Calculated properties

| formula | symmetry | case | theory | remark | result |
|---|---|---|---|---|---|
| Zn₂Cu₂Sr₃Sb₄ | #164 | substitutional Li impurity at the Zn site, 1 in 6 | DFT (r2SCAN) | doubtful | substitution energy -0.9 eV |
| zircon-type VGdO₄ | - | - | N12 | - | largest spin moment on one atom 6.752 μB |
| Sc2GaSn3 | I41/amd | (001) surface, 22.6 Å film | r²SCAN+D3(BJ) | - | surface energy 1.1 J/m² |
| AgZrHf₂N | #10 | substitutional C impurity at the N site, 1 in 6 | TM | doubtful: it includes the strain energy of another functional's geometry | substitution energy 1.8 eV |
| Sn₂Pt₃ | #62 | - | N12 | - | density of states within about 0.4 eV of the Fermi level 0.390 states/eV per atom |
| GaV₂C MAX phase | - | (11-20)-oriented surface, 4.4 Å film | hybrid DFT (HSE06) | doubtful: it includes the strain energy of another functional's geometry | surface energy 2.5 J/m² |
| ordered Hf₀.₂₅Zr₀.₇₅Sb₀.₅As₀.₅ | #156 | neutral Zr monovacancy (site 2 of 3), 32-atom cell | BEEF-vdW | - | density of states within about 0.4 eV of the Fermi level 0.466 states/eV per atom |
| HfSn3S4Se4 | P3m1 | neutral S vacancy (site 1 of 4), 36-atom cell | DD-PBE0 | - | calculated gap between filled and empty levels 0.000 eV |
| SrMgIn3 | F222 | - | DFT (r2SCAN) | - | bulk modulus 42 GPa |
| Bi5SbTe8S | Cm | - | MACE-MPA-0+D3(BJ) (machine-learned potential) | - | shear modulus (Hill average) 17.70 GPa; Young's modulus (Hill average) 45.95 GPa; highest zone-centre vibration of the computed cell 202.3 cm⁻¹; energy of mixing from Bi5SbTe9 and Bi5SbS9 in the Cm structure 12.69 meV/atom; Poisson's ratio (Hill average) 0.298 |
| ZnPt₅Mn₂ | #55 | (100)-oriented surface, 8.1 Å film | DFT (r2SCAN) | - | net moment 1.2 μB per atom |
| Ac2MnO2Se2 | P-1 | neutral Ac vacancy, 28-atom cell | DFT (r2SCAN) | - | net spin moment of the cell 1 μB; largest spin moment on one atom 4.099 μB |
| Pd₅Fe₄ | #139 | - | EAM (force field) | - | bulk modulus 180 GPa |
| Hf2ZrC2N | P-3m1 | (10-10) surface, 11.3 Å film | r²SCAN+SOC | - | density of states within about 0.2 eV of the Fermi level 0.306 states/eV per atom |
| GeSb₄Se₄ | #164 | substitutional Al impurity at the Ge site, 14.3% Al | r²SCAN+rVV10 | doubtful: the k-mesh, or the interpolation on it, may be too coarse | lattice constant a 4.084 Å; lattice constant c 16.67 Å; mean distance from the doped site to its 6 nearest neighbours 2.668 Å; change in volume per atom -1.363 % |
| Au₄Ta₂Nb₃Zr | #38 | - | hybrid DFT (HSE06) | - | density of states within about 0.4 eV of the Fermi level 0.524 states/eV per atom; energy of mixing from Nb2TaAu2 and Zr2TaAu2 in the I4/mmm structure -0.116 meV/atom |
| Y4AuCu2Zn | R-3m | - | r²SCAN+SOC | doubtful: it includes the strain energy of another functional's geometry | energy of formation -0.5 eV per atom |
| Li₃ClI₂ | #44 | substitutional Te impurity at the I site, 1 in 10 | r²SCAN+D3(BJ)-ATM | - | net spin moment of the cell 1 μB; largest spin moment on one atom 0.477 μB |
| PdV₂ | #69 | - | DFT (r2SCAN) | - | density of states within about 0.4 eV of the Fermi level 1.489 states/eV per atom |
| Ni₂BaGe | #166 | - | DFT-PBEsol | - | density of states within about 0.2 eV of the Fermi level 0.772 states/eV per atom; mean Fermi velocity 3.843 10⁵ m/s; shear modulus (Hill average) 28.89 GPa; Young's modulus (Hill average) 76.73 GPa; elastic constant C11 165.2 GPa; elastic constant C12 63.89 GPa |
| InPt₆W | #123 | substitutional Sn impurity at the In site, 1 in 4 | DFT (r2SCAN) | - | lattice constant a 3.965 Å; lattice constant c 8.035 Å; mean distance from the doped site to its 12 nearest neighbours 2.865 Å; change in volume per atom 0.159 % |
| Fe2Pt4Pd3 | C2/m | (100) surface, 8.2 Å film | DFT (r2SCAN) | doubtful: it includes the strain energy of another functional's geometry | surface energy 1.9 J/m² |
| Ti₄MgO₈ | #216 | (001)-oriented surface, 4.2 Å film | DFT (r2SCAN) | - | density of states within about 0.2 eV of the Fermi level 0.463 states/eV per atom |
| Al₄IrBa | #51 | - | DFT (LDA) | doubtful: it includes the strain energy of another functional's geometry | energy of formation -0.6 eV per atom |